DFT results

CrVBC (space group Cmcm, orthorhombic) by DFT-r2SCAN -> ΔHf -0.5 eV atom⁻¹
Co2GeTe5 (space group P2_1/c, monoclinic) by r2SCAN+rVV10 -> ΔHf 0.0 eV atom⁻¹
Pd2ZrO6 (space group Pca21), no spin by r2SCAN+U -> ΔHf -1.6 eV atom⁻¹
MoBa3S6 (space group Cm, monoclinic) by DFT-r2SCAN -> ΔHf -1.7 eV atom⁻¹
MoGa2O6 (space group P2/c, monoclinic) by DFT-r2SCAN -> ΔHf -2.0 eV atom⁻¹
GaV5Ti2 (space group Fm-3m, cubic) by DFT-r2SCAN -> ΔHf -0.1 eV atom⁻¹
Mg4SnB2 (space group R-3m) by DFT-r2SCAN -> ΔHf -0.1 eV atom⁻¹
HgPb2F6 (space group Cmce, orthorhombic) by DFT-r2SCAN -> ΔHf -2.2 eV atom⁻¹
LiRbCl2 (space group Cmcm, orthorhombic) by r2SCAN0 -> ΔHf -2.2 eV atom⁻¹
PdNi3Sb3 (space group Cmcm, orthorhombic) by r2SCAN+rVV10 -> ΔHf -0.2 eV atom⁻¹
InAlAs2 (space group Pna21) by DFT-r2SCAN -> ΔHf -0.5 eV atom⁻¹
Ti2ZnTe4 (space group Cm, monoclinic) by DFT-r2SCAN -> ΔHf -0.7 eV atom⁻¹
Au36Cs35 (space group Pmm2, orthorhombic) by DFT-r2SCAN -> ΔHf -0.4 eV atom⁻¹
GeIrF8 (space group C2/c, monoclinic) by r2SCAN+rVV10 -> ΔHf -2.1 eV atom⁻¹
Sc2C (space group P-3m1) by DFT-r2SCAN -> ΔHf -0.6 eV atom⁻¹
Ti4Ta3Mn (space group Im-3m) by DFT-r2SCAN -> ΔHf 0.1 eV atom⁻¹
Nb2MnLi2O5 (space group R3m, rhombohedral) by r2SCAN+U -> ΔHf -2.5 eV atom⁻¹
W6Fe3Mn12NiNaO36 (space group P1, triclinic) by r2SCAN+U -> ΔHf -2.0 eV atom⁻¹
Sn2CaP2 (space group P-3m1, trigonal) by DFT-r2SCAN -> ΔHf -0.6 eV atom⁻¹
Nb2Sn3Ni3Li4O16 (space group Cm, monoclinic) by r2SCAN+U -> ΔHf -2.1 eV atom⁻¹
MgCdZnO3 (space group P3m1) by DFT-r2SCAN -> ΔHf -1.9 eV atom⁻¹
Ir2RuTi2SiO12 (space group Cmmm, orthorhombic) by r2SCAN+U -> ΔHf -2.1 eV atom⁻¹
Mg2TeSe (space group Pna2_1, orthorhombic) by DFT-HSE06 -> ΔHf -1.2 eV atom⁻¹
In2Fe3MnO9 (space group Cmcm, orthorhombic) by r2SCAN+U+rVV10 -> ΔHf -1.8 eV atom⁻¹